Formula, Symmetry, System, Functional, E_vac − EF [eV]
cobalt telluride (CoTe), "P4/nmm, No. 129", "2D sheet, 4 layers thick", rVV10, 4.2